[r2SCAN+rVV10] PtY8P3Te4 (R-3m): V_zz(P) = -0.59 ×10²¹ V/m², P quadrupolar asymmetry parameter η_Q = 0.31
[r²SCAN] La2Zn5Si3 (P-4m2): V_zz(La) = 1.73 ×10²¹ V/m², La quadrupolar asymmetry parameter η_Q = 0.76, magnitude of the La quadrupole coupling constant = 8.62 MHz, frequency of the uppermost La NQR line = 1.73 MHz
[r2SCAN+U] Mo(PO4)F (C2/m): V_zz(Mo) = 10.7 ×10²¹ V/m², Mo quadrupolar asymmetry parameter η_Q = 0.69, magnitude of the Mo quadrupole coupling constant = 5.67 MHz, frequency of the uppermost Mo NQR line = 1.58 MHz, V_zz(P) = 1.84 ×10²¹ V/m², P quadrupolar asymmetry parameter η_Q = 0.32
[r²SCAN] RuZnO4 (P2/c): V_zz(Zn) = -1.76 ×10²¹ V/m², Zn quadrupolar asymmetry parameter η_Q = 0.73, magnitude of the Zn quadrupole coupling constant = 5.21 MHz, frequency of the uppermost Zn NQR line = 1.44 MHz, V_zz(Ru) = -9.73 ×10²¹ V/m², Ru quadrupolar asymmetry parameter η_Q = 0.08
[r2SCAN+rVV10] SrSe3 (P-42_1m): V_zz(Sr) = -1.17 ×10²¹ V/m², Sr quadrupolar asymmetry parameter η_Q = 0.00, magnitude of the Sr quadrupole coupling constant = 8.60 MHz, frequency of the uppermost Sr NQR line = 1.43 MHz
[r²SCAN] KRaBP2O8 (Cc): V_zz(K) = 1.52 ×10²¹ V/m², K quadrupolar asymmetry parameter η_Q = 0.72, magnitude of the K quadrupole coupling constant = 2.22 MHz, frequency of the uppermost K NQR line = 1.20 MHz, V_zz(Ra) = 24.1 ×10²¹ V/m², Ra quadrupolar asymmetry parameter η_Q = 0.57
[r2SCAN+rVV10] Sr4SbSe2 (Cmcm): V_zz(Sb) = -14.0 ×10²¹ V/m², Sb quadrupolar asymmetry parameter η_Q = 0.78, magnitude of the Sb quadrupole coupling constant = 184 MHz, frequency of the uppermost Sb NQR line = 50.4 MHz, V_zz(Se) = 1.89 ×10²¹ V/m², Se quadrupolar asymmetry parameter η_Q = 0.15
[r2SCAN+rVV10] C32H26CuN8O10 (P-1): V_zz(Cu) = -9.45 ×10²¹ V/m², Cu quadrupolar asymmetry parameter η_Q = 0.06, magnitude of the Cu quadrupole coupling constant = 50.3 MHz, frequency of the uppermost Cu NQR line = 25.1 MHz
[r²SCAN] Ga3AgK2F12 (R-3m): V_zz(Ga) = -8.84 ×10²¹ V/m², Ga quadrupolar asymmetry parameter η_Q = 0.14, magnitude of the Ga quadrupole coupling constant = 36.6 MHz, frequency of the uppermost Ga NQR line = 18.3 MHz
[r²SCAN] BaCaLa2Ru (P4/mmm): V_zz(Ba) = 1.91 ×10²¹ V/m², Ba quadrupolar asymmetry parameter η_Q = 0.00, magnitude of the Ba quadrupole coupling constant = 10.9 MHz, frequency of the uppermost Ba NQR line = 5.45 MHz, V_zz(Ca) = -6.14 ×10²¹ V/m², Ca quadrupolar asymmetry parameter η_Q = 0.00
[r²SCAN] TlF3 (Pnma): V_zz(Tl) = -15.1 ×10²¹ V/m², Tl quadrupolar asymmetry parameter η_Q = 0.15
[r²SCAN] vanadyl arsenate (Pna2_1): V_zz(V) = -4.02 ×10²¹ V/m², V quadrupolar asymmetry parameter η_Q = 0.79, magnitude of the V quadrupole coupling constant = 5.06 MHz, frequency of the uppermost V NQR line = 1.01 MHz, V_zz(As) = -6.61 ×10²¹ V/m², As quadrupolar asymmetry parameter η_Q = 0.75
[r2SCAN+U] CoCaO3 (P2_1/m): V_zz(Ca) = 2.58 ×10²¹ V/m², Ca quadrupolar asymmetry parameter η_Q = 0.53, magnitude of the Ca quadrupole coupling constant = 2.55 MHz, frequency of the uppermost Ca NQR line = 0.530 MHz, V_zz(Co) = -13.2 ×10²¹ V/m², Co quadrupolar asymmetry parameter η_Q = 0.20
[r²SCAN] Rb4LiF6 (Cc): V_zz(Li) = 0.21 ×10²¹ V/m², Li quadrupolar asymmetry parameter η_Q = 0.30, magnitude of the Li quadrupole coupling constant = 0.207 MHz, frequency of the uppermost Li NQR line = 0.105 MHz
[r2SCAN+rVV10] Au2MgF12 (P-4m2): V_zz(Mg) = -0.091 ×10²¹ V/m², Mg quadrupolar asymmetry parameter η_Q = 0.00, magnitude of the Mg quadrupole coupling constant = 0.437 MHz, frequency of the uppermost Mg NQR line = 0.131 MHz
[r²SCAN] BaSc2Ge3O10 (P21/m): V_zz(Ba) = 17.3 ×10²¹ V/m², Ba quadrupolar asymmetry parameter η_Q = 0.03, magnitude of the Ba quadrupole coupling constant = 98.7 MHz, frequency of the uppermost Ba NQR line = 49.3 MHz, V_zz(Sc) = -3.30 ×10²¹ V/m², Sc quadrupolar asymmetry parameter η_Q = 0.96